threefold-coordinated oxygen vacancy adjacent to Al and Mg in polar HfO$_{2}$ at Δμ(O) = −2 eV by r²SCAN (Freysoldt) (remark: Fermi level 2 eV below the conduction edge) → defect formation energy 1.68 eV